| crystal | space group | system | functional | average volume per atom [Å3/atom] |
|---|---|---|---|---|
| TaLaPb2O6 | R-3, #148 | - | SOGGA | 15 |
| AuBe5-type Ni5U | - | +3% isotropic strain within the (111) plane | LDA+SOC | 12 |